Task: estimate the B2GP-PLYP-D3(BJ)//ωB97X-D3(BJ) result for gaseous SO (name: sulfur monoxide).
Answer: adiabatic electron affinity 1.02 eV

Q: What does r2SCAN give for a Zn atom (bonded to 4 O; 3.74 Å from the defect) at an O vacancy (charge 0; the missing O was bonded to 2 In and 1 Ga; nearest metals In at 1.0 Å, In at 2.2 Å, Ga at 2.9 Å, Ga at 3.4 Å and Zn at 3.7 Å) in a-InGaZnO4 model prepared by cooling at 270 K/ps (remark: not checked against measurements; a learned potential made the glass; the structure isn't a minimum in HSE06; with the core hole its sign may differ)?
A: The initial-state Zn 1s binding-energy shift (relative to its element's mean in the defect-free film) is -0.06 eV and the initial-state Zn 1s binding-energy shift (relative to the same atom without the defect) is 0.22 eV.